{"compound": "Nb2P2SeS", "space_group": "Imm2", "method": "PET-MAD-S 1.6 (machine-learned potential)", "energy relative to the composition-weighted average of NbPSe and NbPS in their Immm forms [meV atom⁻¹]": 15.79}